| Compound | Case | Theory | Remark | Result |
|---|---|---|---|---|
| reaction NiCl2* → NiCl* + Cl* on Ni-terminated δ-Ni2Si(100) (axes b < a < c) precovered with 3.8 N(CH3)2 per nm² | A = 1.05 nm² | rev-vdW-DF2 | this method missed its lab check on clean surfaces' barriers; the layer rearranges into a higher form than its reference, and a lower one may exist; the surface itself rearranges | reverse activation barrier from the separately adsorbed products 0.52 eV |
| SiHCl3* → SiHCl2* + Cl* on Si-terminated Mo3Si(110) with 8.9 Si/nm² preadsorbed | A = 1.35 nm² | RPBE//rev-vdW-DF2 | - | reverse activation barrier from the separately adsorbed products 1.69 eV; transition-state energy referenced to the vapour-phase reactant 1.12 eV |
| the reaction SiH3Cl* → SiH3* + Cl* on Ni/Si-terminated NiSi(111) precovered with 8.6 CO per nm² | 1.16 nm² cell | optB88-vdW//rev-vdW-DF2 | the same calculation in rev-vdW-DF2 missed its lab check on clean surfaces' barriers; the surface itself rearranges; the layer rearranges into a higher form than its reference, and a lower one may exist; the barrier may be too high, as the path starts above the reactants' lowest state | reverse activation barrier from the separately adsorbed products 2.40 eV |
| reaction C2* → 2 C* on Ru/Si-terminated CsCl-type RuSi(110) precovered with 12.3 Si per nm² | A = 0.97 nm² | rev-vdW-DF2 | this method missed its lab check on clean surfaces' barriers; the saddle has no imaginary mode on a rigid slab | reverse activation barrier from the separately adsorbed products 1.36 eV |
| the reaction CH3CH2I* → CH3CHI* + H* on Ru(0001) precovered with 9.8 CO per nm² | 1.02 nm² cell | rev-vdW-DF2 | this method missed its lab check on clean surfaces' barriers; an adsorbed state may be short-lived; further bonds break past the saddle | reverse activation barrier from the separately adsorbed products 0.41 eV |
| splitting of surface-bound HCHO into surface-bound CH2 and one oxygen adatom on iridium (111) precovered with methylcyclopentadienyl at an areal density of 1.9 nm⁻² | A = 1.61 nm² | r2SCAN+rVV10//rev-vdW-DF2 | the same calculation in rev-vdW-DF2 missed its lab check on clean surfaces' barriers; an adsorbed state may be short-lived | reverse activation barrier from the separately adsorbed products 1.27 eV |
| reaction Si3H8* → SiH3SiH2* + SiH3* on Si-terminated PtSi(011) (axes b < a < c) precovered with 3.8 CH2CHCH2 per nm² | A = 1.58 nm² | RPBE//rev-vdW-DF2 | the layer rearranges into a higher form than its reference, and a lower one may exist; a lower path, on which other bonds change too, may exist | reverse activation barrier from the separately adsorbed products 3.31 eV; transition-state energy referenced to the vapour-phase reactant 3.10 eV |
| SiH2Cl2* → SiH2Cl* + Cl* on Si-terminated NbSi2(10-12) with 9.1 Cl nm⁻² preadsorbed | A = 1.53 nm² | rev-vdW-DF2 | this method missed its lab check on clean surfaces' barriers; the surface itself rearranges; the layer rearranges into a higher form than its reference, and a lower one may exist; an adsorbed state may be short-lived; the layer has a lower arrangement that the search missed; counts from the reactant's rearranged layer; the top may be too high, as its layer is in a higher form than the reactant's; the search may have missed a lower arrangement of the layer; may include a further rebuilding of the surface; only an estimate, as no saddle converged | reverse activation barrier from the separately adsorbed products 1.65 eV |